subsurface interstitial O under the Al-terminated RuAl(100) surface, the most weakly bound atom of an adsorbed layer of 5.6 O atoms/nm² (4 per cell), with the others left on the surface, most stable site up to 2.15 Å deep; BEEF-vdW on rescaled rev-vdW-DF2 geometries (remark: the same calculation in rev-vdW-DF2 missed its lab check on pure metals; metastable, as a structure with another adatom moved lies lower); ΔE vs. O(ads): 3.01 eV
subsurface interstitial O under the Pd(111) surface, the most weakly bound atom of an adsorbed layer of 5.0 O atoms/nm² (3 per cell), with the others left on the surface, most stable site 2.15 to 4.3 Å deep; RPBE on rescaled rev-vdW-DF2 geometries (remark: the same calculation in rev-vdW-DF2 missed its lab check on pure metals); ΔE vs. O(ads): 1.67 eV
oxygen interstitial in the subsurface region of ZrSi<sub>2</sub>(021) (Si-terminated), axes c < a < b, the most weakly bound atom of an adsorbed layer of 9.8 O atoms/nm² (6 per cell), with the others left on the surface, most stable site up to 2.58 Å deep; BEEF-vdW on rescaled rev-vdW-DF2 geometries (remark: the same calculation in rev-vdW-DF2 missed its lab check on pure metals; metastable, as a structure with a displaced host atom lies lower); ΔE vs. O(ads): 0.55 eV
interstitial O impurity in the subsurface of Ir(211) (stepped), adsorbate density 5.5 O nm⁻² (4/cell), lowest-energy subsurface position of the weakest-bound atom for depths down to 2.15 Å, remaining adsorbates on the surface; RPBE on rescaled rev-vdW-DF2 geometries (remark: the same calculation in rev-vdW-DF2 missed its lab check on pure metals); ΔE vs. O(ads): 2.25 eV
subsurface O interstitial in Si-terminated RhSi(011) with the MnP structure, axes b < a < c, weakest-bound O of an adlayer of 5.1 atoms/nm² (4 per cell) moved into its most stable site no more than 2.15 Å below the surface, other O atoms left on the surface; RPBE on rescaled rev-vdW-DF2 geometries (remark: the same calculation in rev-vdW-DF2 missed its lab check on pure metals; reference state: metastable, as a structure with a displaced host atom lies lower); ΔE vs. O(ads): 1.35 eV